{"formula": "AlAs6Ga6P", "sg": "R3m", "case": "neutral Cu_i defect, 42 atoms/cell", "xc": "hybrid DFT (HSE06)", "calculated maximum gap around the Fermi energy [eV]": 1.156, "calculated highest occupied to lowest unoccupied eigenvalue gap [eV]": 0.000}
{"formula": "Y4Rh2Au", "sg": "R-3m", "case": "(10-11) surface, 4.1 Å film", "xc": "DFT (PBEsol)", "γ_surf [J m⁻²]": 1.15}
{"formula": "Sc3InN4", "sg": "Cmmm", "case": "Ti substituting for Sc (site 3 of 3), 1 in 12", "xc": "PET-MAD-S 1.6 (machine-learned potential)", "ΔE_sub [eV]": 0.69}
{"formula": "Ag4As3Ba2Bi", "sg": "P-4m2", "case": "neutral Bi_As defect (5-fold site), 30-atom simulation cell, with respect to the elemental phases", "xc": "BEEF-vdW", "remark": "doubtful: it includes the strain energy of another functional's geometry", "ΔEf [eV]": 0.82}
{"formula": "C4NbSi2W", "sg": "P3m1", "xc": "DFT (PBEsol)", "density of states within about 0.4 eV of the Fermi energy [states/eV per atom]": 0.362}
{"formula": "Hf2Mo3N6Ti", "sg": "P1", "case": "neutral V_Hf defect (site 1 of 2), 36 atoms/cell", "xc": "DFT (r2SCAN)", "density of states within about 0.4 eV of the Fermi energy [states/eV per atom]": 0.318}
{"formula": "Mn3Fe2Si3", "sg": "P63/mcm", "case": "Bi substituting for Si, 16.7% Bi", "xc": "DFT (r2SCAN)", "density of states within about 0.4 eV of the Fermi energy [states/eV per atom]": 0.476, "electron spin polarization in an energy window around EF [%]": -33.67, "cell spin magnetic moment [μ_B]": 27.88, "maximum spin magnetic moment on a single atom [μ_B]": 3.717}
{"formula": "C54 Si2Ti", "sg": "Fddd", "case": "Gd_Ti defect, site fraction 1/12", "xc": "SevenNet-l3i5 (machine-learned potential)", "ΔE_sub [eV]": 1.37}
{"formula": "Se2Te", "sg": "C2", "xc": "evGW0@r²SCAN", "calculated min. direct gap [eV]": 1.835}
{"formula": "As2Ga7P3Sb2", "sg": "Cm", "xc": "HISS", "calculated maximum gap around the Fermi energy [eV]": 0.443, "calculated highest occupied to lowest unoccupied eigenvalue gap [eV]": 0.443}
{"formula": "BHf", "sg": "Cmcm", "xc": "DFT (r2SCAN)", "cell parameter a [angstrom]": 3.507, "unit-cell parameter b [angstrom]": 9.136, "c [angstrom]": 3.222, "D_calc [g cm⁻³]": 12.18, "avg. NN distance rNN [angstrom]": 2.209, "shortest interatomic distance d_min [angstrom]": 1.910, "lab value": "BHf (phase not stated): density 12.8 g/cm³ (specific gravity)"}
{"formula": "Al2Au2Y(100) surface", "sg": "I4/mmm", "case": "10.2 Å thin film", "xc": "hybrid DFT (HSE06)", "remark": "doubtful", "density of states within about 0.2 eV of the Fermi energy [states/eV per atom]": 0.496}